DFT results

transition-state theory on ωB97M-V//r²SCAN+rVV10 predicts that (1-ethyl-1,4-cyclohexadiene)(ethylbenzene)ruthenium adsorbed on a full inhibitor layer of (dimethylamino)trimethylsilane (bound by SiMe3(NMe2) + H* → SiC3H9* + C2H7N; 2.8 per nm²), less one molecule per cell, on non-crystalline SiO2 with 4.1 surface OH groups per square nanometer (surface cell area 1.45 nm²) (remark: not checked against measurements; one patch of a glass that a learned potential made; the slab has a lower form; with estimated vibrations) has an Arrhenius activation energy of molecular desorption at 250 °C of 0.86 eV, a log10 of the molecular desorption rate constant in s⁻¹ at 150 °C of 8.8, a log10 of the molecular desorption rate constant in s⁻¹ at 250 °C of 10.8 and a log10 of the molecular desorption rate constant in s⁻¹ at 350 °C of 12.1. transition-state theory on ωB97M-V//r²SCAN+rVV10 predicts that tricarbonyl(1,3-cyclohexadiene)ruthenium adsorbed on β-Si3N4(0001) with 6.0 × 10¹⁴ cm⁻² OH and 6.0 × 10¹⁴ cm⁻² NH (surface cell area 1.50 nm²) (remark: not checked against measurements; the slab has a lower form) has an Arrhenius activation energy of molecular desorption at 250 °C of 0.60 eV, a log10 of the molecular desorption rate constant in s⁻¹ at 150 °C of 10.8, a log10 of the molecular desorption rate constant in s⁻¹ at 250 °C of 12.2 and a log10 of the molecular desorption rate constant in s⁻¹ at 350 °C of 13.1.